crystal; space group; case; functional; remark; result
RbGdTe4; P4/nbm; (001) surface, ending in half a plane of Rb over 2 Te; r2SCAN+rVV10; The ionisation energy lies outside the usual range, so it may be wrong; surface relaxation Δz of the outer Rb atoms (relative to the slab center, outward positive) -0.28 Å
BaCuSi; #198; (100) surface plane, outermost layer Si, subsurface Ba; DFT-r2SCAN; -; surface relaxation Δz of the outer Si atoms (relative to the slab center, outward positive) -0.15 Å
Al6Ge5; R-3c; (01-12) surface, ending in Al over Ge; DFT-r2SCAN; -; surface relaxation Δz of the outer Al atoms (relative to the slab center, outward positive) -0.87 Å
TbPtAl; #62; (101) surface plane, outermost layer TbPt, subsurface Tb; DFT-r2SCAN; -; "surface relaxation Δz of the outer Pt atoms (relative to the slab center, outward positive) -0.28 Å; surface relaxation Δz of the outer Tb atoms (relative to the slab center, outward positive) -0.08 Å"